First-principles data

compound	symmetry	case	theory	isotropic ¹⁷O hyperfine constant A_iso [MHz]	anisotropic ¹⁷O hyperfine coupling constant b (A∥ = a + 2b) [MHz]	¹⁷O quadrupole coupling constant [MHz]	electric field gradient asymmetry parameter	∫(ρ↑ − ρ↓) dV over the atom's Voronoi cell [electrons]	integrated s spin density inside the atomic PAW sphere [electrons]
GaInO₄Zn	P2/m	Pt substitutional on Ga (PtGa), Ga and Zn ordered in rows, charge 0, spin 1/2, about Cs symmetry, nucleus: O with 1 Ga at 1.83 Å, 1 Zn at 2.01 Å and 1 Pt at 2.02 Å, 2.02 Å from the atom with the most spin, mean of 2 alike	HSE06 hybrid DFT	-4.42	-7.94	6.00	0.66	0.045	0.001